low-density a-InGaZnO₄ model with ρ = 5.24 g·cm⁻³, O atom (bonded to 1 In, 1 Ga and 1 Zn; 3.03 Å from the defect) at an O vacancy holding two H (charge +2; as one H on metal and a hydroxyl; the missing O was bonded to 2 Ga and 1 Zn; nearest metals Ga at 1.9 Å, Ga at 1.9 Å, Zn at 2.6 Å, In at 3.6 Å and Ga at 3.8 Å); LAK on r2SCAN geometries (remark: such values missed their lab check; a learned potential made the glass); ¹⁷O QCC (C_Q) 4.94 MHz